revPBE predicts that As1 H1 Li4 (space group I4_1/a) (-1.5% uniaxial strain parallel to [001]) has a volume of 15.7 Å³ per atom.
r2SCAN0 gives Sc2AlN3 (space group C2/m) a calculated smallest direct gap of 2.540 eV.
GFN1-xTB (tight binding) predicts that Co1 Ni3 Si8 (space group R-3m) (-2% uniaxial strain parallel to [100]) has a volume of 14.5 Å³ per atom.
PBEsol gives Al4 As1 P3 (space group Pm) ((100) in-plane biaxial strain of -1.5%) an energy relative to the unstrained cell of 4.951 meV/atom and a mean in-plane stress, positive in tension of -2.491 GPa.